Simulation summary

* In4GaBAs6 in P1, neutral Ga-on-In antisite (site 4 of 4), 36-atom cell, from the pure elements: HSE (remark: doubtful: it includes the strain energy of another functional's geometry) ΔE_f -0.34 eV
* UWC2 in Pnma: PET-MAD-S 1.6 (machine-learned potential) volume 12.4 Å^3/atom
* MgY4Rh5 in P4/mmm, Hf substituting for Y (14-fold site), 1 in 16: GGA-PBEsol energy of substitution -0.34 eV
* Ga4Sr3 in Immm, #71: HSE (remark: doubtful: it includes the strain energy of another functional's geometry) heat of formation -0.46 eV per atom
* Co4Ir2Pt in Imm2, #44: GGA-PBEsol volume 12.1 Å^3/atom
* Ga4NP2Sb in Pmm2, neutral Ga vacancy (next to 4 P), 32-atom cell: r²SCAN average outward displacement of the defect's nearest neighbors -0.226 Å, largest host-atom relaxation distance 0.384 Å
* AlP in P42/mnm, #136, selenium incorporated on the phosphorus sublattice (SeP), 1 in 32: r²SCAN lattice parameter a 6.649 Å, c-axis length 3.903 Å, mean dopant–neighbour distance over the 4 closest atoms 2.521 Å, volume change per atom 0.327 %
* AuIn2Pd8(001) surface in Immm, #71, 12.0 Å film: BLYP (remark: doubtful) WF 4.33 eV
* Br3IPdRb2 in Amm2, #38: HSE volume 40.8 Å^3/atom
* Au2BiPd2(100) surface in P4/mbm, #127, 10.8 Å film: r2SCAN+SOC average DOS within approximately ±0.2 eV of the Fermi level 0.491 states/eV per atom
* Fe4Pd2Pt3(001) surface in C2/m, #12, 7.7 Å film: r2SCAN+rVV10 average DOS within approximately ±0.2 eV of the Fermi level 0.607 states/eV per atom, spin polarization near E_F -60.34 %, highest spin moment of any atom 3.474 μ_B
* AlCu2Ni3(0001) surface in P-3m1, #164, 12.3 Å film: DFT-LDA average DOS within approximately ±0.2 eV of the Fermi level 0.940 states/eV per atom
* Sr2AgZn4Ga3 in P-4m2, neutral Ag-on-Zn antisite (site 3 of 3), 30-atom cell, from the pure elements: MACE-MPA-0 (machine-learned potential) ΔE_f 0.16 eV
* rutile MoO2(101) surface, 5.2 Å film: r²SCAN total magnetic moment per atom 0.00 Bohr magnetons per atom
* K3NaAu2Sb2 in Pm, Cd substituting for Au, 1 in 8: r²SCAN lattice parameter a 6.243 Å, unit-cell edge length b 6.310 Å, c-axis length 6.762 Å, mean dopant–neighbour distance over the 2 closest atoms 2.741 Å, volume change per atom 0.618 %
* ordered ZnSe0.2Te0.8 in I-4, #82: WC (remark: doubtful: it includes the strain energy of another functional's geometry) heat of formation -0.45 eV per atom